Computed values

Within PBEsol, SnCr₂NiO₆ in R3 is found to have an atomic volume of 10.2 Å³/atom.
Within r²SCAN+D3(BJ)-ATM, Cs₂SbOF₅ in I4mm is found to have a static k value of 5.3.
Ag₂TeBr₄I₂ in I4/m was studied in PBEsol, where its atomic volume equals 33.9 Å³/atom.
Within HSE06+D3(BJ), alpha-oxygen (O) (under 4.5 GPa pressure) is found to have a calculated VBM–CBM gap of 3.97 eV.